Li2HgGeO4 in I-42m by PBEsol => mass density 6.18 g cm⁻³
LiW₄O₈ in P4̄ by r2SCAN => formation energy per atom -1.92 eV per atom
Sr8Cu3In4N5 in Immm by r2SCAN+rVV10, for the best-conducting or the mean polarisation => lowest plasmon energy for the electric field along the most conductive direction or averaged over directions 1.00 eV
LiTi₂N₃ in Cmcm by r2SCAN => formation energy per atom -1.57 eV per atom
LuAuPb in P6₃mc by r2SCAN => formation energy per atom -0.61 eV per atom
LiPO2F2 in C2/m by r2SCAN => magnetization M 0.00 μB per atom
NaScTe₂ in R3̄m by r2SCAN+rVV10 => computed direct band gap 1.53 eV
InBr in Cmcm by r2SCAN => high-frequency relative permittivity 7.46 [observed: electronic permittivity = 6.5]
MgInBiH in P4/nmm by linear response in PBEsol => total EPC strength 0.95
TiCo2Si2 in I4/mmm by r2SCAN => magnetization M 0.00 μB per atom
Cs₂Pb₂O₃ in I2₁3 by at 0 K, r2SCAN => maximum r_ij^S 0.87 pm/V, maximum n³r (clamped) 7.7 pm/V, n³r^S/ε in the optimum orientation (ε ∥ applied field) 0.84 pm/V
Ba₃SrSn₃Si in Amm2 by anisotropic Eliashberg theory in r2SCAN => anisotropic Migdal–Eliashberg critical temperature T_c calculated with r²SCAN 0.0 K
Th₄C₃N in Pm3̄m by isotropic Eliashberg theory in r2SCAN => r2SCAN-based critical temperature within the isotropic Migdal–Eliashberg formalism 7.6 K
SrBiI in P4/nmm by r2SCAN+rVV10 => mean atomic volume 35.1 Å³/atom
LiLaPd2 in Fm-3m by r2SCAN => mass density 7.27 g cm⁻³, signed distance to the hull of all other phases (positive above) 152 meV per atom, cohesive energy E_c 3.97 eV per atom, electronic density of states at the Fermi level N(E_F) 0.38 per eV per atom
K₂AcNb₂O₇ in I4/mmm by r2SCAN with the coupling to phonons => Sommerfeld constant γ from r2SCAN 3.52 mJ/(mol K²)
K₂TiS₃ in C2/c by r2SCAN+rVV10 => mean atomic volume 25.9 Å³/atom
Sb₂TeSe₂ in P3̄m1 by r2SCAN+rVV10 => formation energy per atom -0.19 eV per atom
La2Ge2Br in I41/amd by r2SCAN+rVV10 => formation energy per atom -1.29 eV per atom
MgIn₂Te₄ in I4̄ by HSE06 => computed E_gap 2.03 eV
layered LiRhO₂, temperature: 300 by Boltzmann equation in PBEsol => average lattice thermal conductivity at 300 K from the Boltzmann transport equation (PBEsol) 5.71 W/m·K
pyrostilpnite Ag₃SbS₃ by r2SCAN => mass density 5.78 g cm⁻³, signed distance to the hull of all other phases (positive above) -13 meV per atom, cohesive energy E_c 3.08 eV per atom [observed: density = 5.94 g/cm³ (pyrostilpnite)]
antiperovskite Sc3InN in Pm-3m by PBEsol => electrical resistivity of a square nanowire 8 nm wide at 300 K 44.4 μΩ cm
SrYAl₂Si₂ in P6₃/mmc by PBEsol with the coupling to phonons => electronic heat capacity coefficient γ_el 6.07 mJ/(mol K²)